Q: What does binary-encounter-Bethe (BEB) theory on Hartree-Fock orbitals with an ωB97M-V threshold give for gaseous ReO3 (name: rhenium trioxide) (remark: not checked against measurements; its ionization threshold is unsure; Hartree-Fock's electronic state may differ from DFT's)?
A: The peak total electron-impact ionization cross section is 7.22 Å² and the electron energy at the peak of the ionization cross section is 100 eV.

Q: What does rev-vdW-DF2 give for CH₂CHCH(ads) → C₂H₂(ads) + CH₂(ads) on RhSi(011) with Si termination, MnP structure type, axes b < a < c?
A: The C-C distance in the transition state (breaking bond) is 2.23 Å, the magnitude of the transition state's imaginary frequency (rigid slab) is 320 cm-1, the net Bader charge on the adsorbate in the transition state is -1.59 e and the zero-point correction to the forward barrier is -0.11 eV.

Task: estimate the LAK on r2SCAN geometries result for a Ga atom (bonded to 5 O at 1.88 to 2.04 Å) in amorphous oxide with a metal composition of In:Ga:Zn = 3:2:1 (non-defective cell, melt-quench realization 2) (remark: such values missed their lab check; a learned potential made the glass).
Answer: quadrupole coupling C_Q of ⁷¹Ga -7.4 MHz

Q: What does r2SCAN with semicore states give for an O atom (bonded to 2 In and 2 Zn at 2.04 to 2.29 Å) in amorphous oxide with a metal composition of In:Ga:Zn = 5:1:6 (non-defective cell, melt-quench realization 3) (remark: such values missed their lab check; a learned potential made the glass)?
A: The quadrupole coupling C_Q of ¹⁷O is 3.84 MHz.

Task: estimate the r2SCAN-D4/SMD//B3LYP-D4 with no outer waters result for the aqueous equilibrium [Sr(H2O)9]²⁺ + Cl⁻ ⇌ [SrCl(H2O)7]⁺ + 2 H2O (remark: the same calculation in ωB97M-V/SMD missed its lab check; the method's mean absolute error on like measurements is 8.8 log units).
Answer: log10 of the binding constant at 25 °C 4.5

Task: estimate the scalar-relativistic r2SCAN result for an isolated neutral Y–Hg atom pair (spin-polarized (unrestricted), lowest state found).
Answer: expectation value of S² (2.4 Å apart) 3.76, expectation value of S² (2.6 Å apart) 1.33, expectation value of S² (2.8 Å apart) 1.31 and expectation value of S² (3 Å apart) 1.28

Task: estimate the r2SCAN+rVV10 result for monoclinic (P21/c) HfO2 with Y on 12.5% of the cation sites and Nb on 12.5% of the cation sites (stress-free, one quasi-random Hf24Y4Nb4O64 cell) (remark: not checked against measurements).
Answer: shortest edge of the pseudocubic cell 5.107 Å, middle edge of the pseudocubic cell 5.211 Å and longest edge of the pseudocubic cell 5.267 Å

Q: What does r2SCAN+rVV10 give for the band of the antisymmetric Mo-C stretch of C bonded to Mo and O (mixed with the skeletal bend at Mo bonded to five C and O; skeletal bend at C bonded to Mo and O; the lower in wavenumber of 2 such; one mode per cell) at the reacting site after the step Mo(CO)6 → Mo(CO)5* + CO on hydroxylated monoclinic HfO2(-111), with 2.3 terminal OH and 2.3 bridging OH per nm² (1.3 nm² cell) (remark: not checked against measurements; the product may have lower forms)?
A: The infrared intensity (per cell, field normal to the surface) is 2.0 km/mol.

Q: What does r2SCAN+rVV10 give for a freestanding (0001)-oriented film of wurtzite ZnO (P63mc, 2 cation layers thick) (2×2 cell, with 1 × (O²⁻ added on the positive face and O²⁻ taken off on the negative face) per 36 Å² cell, faces named by its polarization as cut) (remark: not checked against measurements; the film left that phase as it relaxed, and what it became depends on the search; the phase may yet survive in DFT)?
A: The mean bond length of O bound to 3 cations (at the polarization's negative face) is 1.87 Å, the mean Bader charge of O bound to 3 cations (at the polarization's negative face) is -1.24 e, the mean bond length of O bound to 4 cations (at the polarization's negative face) is 1.98 Å and the mean Bader charge of O bound to 4 cations (at the polarization's negative face) is -1.27 e.

Task: estimate the r2SCAN ΔSCF result for an In atom (with a share of the trapped electrons; neighbours O at 2.10, 2.20 and 2.29 Å; nearest metal In at 2.74 Å; 4.5 Å from the defect) at interstitial H (charge -1; as a hydroxyl; nearest metals Zn at 2.6 Å, In at 2.7 Å, In at 2.7 Å, Ga at 3.0 Å and Ga at 3.3 Å) in low-density amorphous structure of InGaZnO₄ at 5.24 grams per cubic centimetre (remark: not checked against measurements; a learned potential made the glass; metals trap two of the electrons, and in HSE06 such forms are almost never as stable as charge +1; includes a lasting rearrangement of the glass; without the cell's charged background, about 0.2 eV higher per unit of positive charge).
Answer: core-level In 3d binding-energy shift (relative to its element's mean in the defect-free film) -0.53 eV

Task: estimate the CCSD(T)//ωB97X-D3(BJ) result for dissociative electron attachment to gas-phase RuCl(CO) yielding Cl⁻ and Ru(CO) (remark: not checked against measurements; a ground state's spin is unsure).
Answer: thermochemical threshold energy at 0 K 0.11 eV

Q: What does r2SCAN give for an H atom (neighbours Zn at 1.74 Å (which has 4 O), Zn at 1.76 Å (4 O); nearest O at 2.30 and 2.36 Å) with the most spin in its sphere at interstitial H (charge 0; as H on metal; nearest metals Zn at 1.7 Å, Zn at 1.8 Å, In at 3.0 Å, In at 3.1 Å and Zn at 3.2 Å) in amorphous indium-zinc oxide (1:1 In:Zn) (remark: a learned potential made the glass; the structure isn't a minimum in HSE06; this form is never the stable one in HSE06)?
A: The net s spin on the atom (in its PAW sphere) is 0.177 electrons.

Task: estimate the ωB97M-V//ωB97X-D3(BJ) result for the gas-phase dissociation MoO2S⁺ → MoO2 + S⁺ (remark: not checked against measurements).
Answer: dissociation energy at 0 K 4.88 eV

Q: What does HISS give for a defect pair of a H interstitial and a substitutional Hf impurity at the Si site in alpha-quartz silicon dioxide (net spin moment: 0 μB for charge +1, 1 μB for charge 0) (remark: one charge is never the lowest (negative U); from an extrapolated curve; such barriers missed their lab check, and real ones can be far lower)?
A: The classical capture barrier from the configuration-coordinate curves (electron capture at charge +1) is 0.16 eV.

Q: What does rev-vdW-DF2 give for P in place of one Si atom in the top plane of the Si/Ti-terminated C54-TiSi2(131) surface (a < b < c setting)?
A: The height of P above the clean surface's top atoms is 0.02 Å, the displacement of P from the lattice site is 0.14 Å, the distance from P to the nearest Si is 2.46 Å, the distance from P to the nearest Ti is 2.47 Å, the Bader charge of P is -1.09 e and the largest displacement of a host atom is 0.16 Å.

Task: estimate the r2SCAN with HSE06 band edges result for Nb on Si's site in diamond cubic Si (Fd-3m) (in the growth that favours it most, with chemical potentials relative to the elements of -1.6 eV for Nb and 0 eV for Si) (remark: not checked against measurements).
Answer: formation energy with Fermi level at valence band top (charge +1) 4.31 eV, formation energy with Fermi level at valence band top (charge 0) 4.73 eV, formation energy with Fermi level at valence band top (charge -1) 5.44 eV and formation energy with Fermi level in mid gap 4.73 eV

Q: What does a collision-limit estimate on CCSD(T)//PBE0-D3(BJ) with Lindemann falloff give for the gas-phase reaction SiBr3N(CH3)2 → SiBr3NCH3 + CH3 (remark: not checked against measurements)?
A: The log10 of an upper bound on the rate constant in s⁻¹ (300 °C, in 100 Pa of N2) is -13.6.

Task: estimate the PBEsol result for potassium metal (Fm3̄m, No. 225) (DFT-r2SCAN optimised crystal structure).
Answer: mean Fermi velocity 7.88 ×10⁵ m/s

Task: estimate the r2SCAN+rVV10 result for Si₂H₆/CoSi₂(111), clean surface, Si-Co-Si trilayer termination (coverage 0.91 per nm², reacted: split into SiH3 (on Co) and SiH3 (on Co and Si), 1 Si-Si bond opened) (remark: not checked against measurements; other products may be lower).
Answer: reactive adsorption energy from the gas (negative if exothermic) -2.40 eV

Task: estimate the B2GP-PLYP-D3(BJ)//ωB97X-D3(BJ) result for dissociative electron attachment to gas-phase SiF₃I yielding F⁻ and SiF₂I (remark: not checked against measurements).
Answer: thermochemical threshold energy at 0 K 3.30 eV

Task: estimate the r2SCAN+rVV10 result for the reaction Si-O + HCl → Si-Cl + H-O of one molecule with one Si-O bond in methylated silica glass (SiCOH) with three Si atoms per methyl group (simulation cell Si₃₀C₁₀O₅₅H₃₀) (one representative site, d(Si–O) = 1.62 Å, ∠Si–O–Si = 132°, attacked Si bound to 4 O, leaving O to 2 Si) (remark: barely checked against measurements; the glass is a bond-switching model; probably about 0.2 eV too low, to judge by coupled cluster on molecules; the highest of 2 saddles).
Answer: transition-state energy (relative to the free gas and the empty glass) 1.44 eV and activation barrier (from the molecule's lowest state beside the bond) 1.79 eV

Q: What does rev-vdW-DF2 give for Ti in place of one Ir atom 2.2 Å below the Ir(111) surface?
A: The height of Ti above the clean surface's top atoms is -2.11 Å, the displacement of Ti from the lattice site is 0.07 Å, the distance from Ti to the nearest Ir is 2.62 Å, the Bader charge of Ti is 1.47 e and the largest displacement of a host atom is 0.04 Å.

Task: estimate the HSE06 result for Ag on Si's site in 4H-SiC (P63mc) (on the hexagonal site of Si, net spin 2 μB at charge +1 and 3 μB at charge 0) (remark: such energies were too low in their lab check).
Answer: vertical emission energy if radiative (electron capture at charge +1) 2.63 eV, vertical photoionization energy (electron release from charge 0) 3.04 eV, vertical emission energy if radiative (hole capture at charge 0) 0.10 eV and vertical photoionization energy (hole release from charge +1) 0.51 eV

Task: estimate the r2SCAN result for cleavage along a (111) plane decorated with H interstitials in aluminum (Fm3̄m, No. 225) (hydrogen sheet concentration 14.52/nm², equivalent to 1 in each primitive planar cell, neutral supercell, split at an interlayer distance of 2.30 Å) (remark: not checked against measurements; the guests by themselves already part the crystal).
Answer: change in the rigid work of separation per H atom (from the pure crystal's) 0.02 eV, peak traction (in rigid separation) 15.9 GPa and relative change in the peak traction (from the pure crystal's) 16.6 %

Q: What does r2SCAN+rVV10 give for a wurtzite Al₀.₇₅Sc₀.₂₅N(0001) film sandwiched between N-terminated TaN(111) electrodes under short-circuit conditions (8-cation-plane alloy film, zigzag-chain minority-cation order, TaN (rock salt) strained to match, abrupt contacts, single-domain state, planes indexed from the contact P points away from) (remark: not checked against measurements; an electrode reconstructed)?
A: The out-of-plane polar cation-anion offset in cation plane 7 is 0.55 Å and the out-of-plane polar cation-anion offset in cation plane 8 is 0.56 Å.

Task: estimate the B2GP-PLYP-D3(BJ)//ωB97X-D3(BJ) result for the gas-phase dissociation EtCOMe → CH3CH2C(O)CH2 + H (parent molecule: 2-butanone) (remark: not checked against measurements).
Answer: bond dissociation energy at 0 K 4.03 eV

Task: estimate the transition-state theory on r2SCAN+rVV10 result for the reaction O-H* + HfCp(NMe2)3 → O-Hf(C5H5)(NMe2)2* + HNMe2 (HfCp(NMe2)3 = (cyclopentadienyl)tris(dimethylamido)hafnium) on a-Ta₂O₅ (4.7 OH/nm²) (1.27 nm² supercell, gas pressure 10 Pa) (remark: this method missed its lab check on sticking probabilities; an upper limit; no saddle was found; one patch of a glass that a learned potential made; the slab has a lower form).
Answer: log10 of the reaction probability per collision (250 °C) 0.0

Q: What does B2GP-PLYP-D3(BJ)//ωB97X-D3(BJ) give for gaseous GeH2Me2 (name: dimethylgermane) (remark: not checked against measurements)?
A: The vertical ionization energy is 10.68 eV and the adiabatic ionization energy is 9.58 eV.

Task: estimate the ωB97M-V//ωB97X-D3(BJ) result for the gas-phase dissociative electron attachment e⁻ + InMe2Et → InMeEt + CH3⁻ (remark: not checked against measurements).
Answer: thermochemical threshold energy at 0 K 2.66 eV

Q: What does HSE06 give for a defect pair of interstitial N and a substitutional Ge impurity at the Al site in aluminum nitride (energetically preferred configuration in each charge state) (remark: not checked against measurements)?
A: The change in formation energy at a hydrostatic volume change of -1.5% (charge 0) is 212 meV, the change in formation energy at a hydrostatic volume change of +1.5% (charge 0) is -205 meV, the change in formation energy at -2% biaxial strain in the (001) plane (charge 0) is 489 meV, the change in formation energy at +2% biaxial strain in the (001) plane (charge 0) is -529 meV, the change in formation energy at -1% strain under uniaxial stress along [100] in the most favourable orientation (charge 0) is 5 meV and the change in formation energy at +1% strain under uniaxial stress along [100] in the most favourable orientation (charge 0) is -142 meV.

Q: What does DD-RSH-CAM give for interstitial Ar in monoclinic ZrO2 (P21/c) (remark: the carriers may be the host's own; a lower state may be missing; this method missed its lab check)?
A: The transition level above valence band (+2/0) is 2.42 eV, the transition level below conduction band (+2/0) is 3.87 eV, the transition level above valence band (0/-1) is 5.62 eV and the transition level below conduction band (0/-1) is 0.66 eV.

Q: What does r2SCAN+rVV10 give for m-HfO₂ (space group P21/c) with substitutional Gd at 6.25% and Sc at 6.25% of cation sites plus charge-compensating vacancies at 3.12% of O sites (stress-free, Hf₂₈Gd₂Sc₂O₆₂ SQS supercell, one configuration)?
A: The mean Bader charge of Gd is 2.21 e, the mean Bader charge of Hf is 2.72 e, the mean Bader charge of Sc is 2.11 e and the mean Bader charge of O is -1.37 e.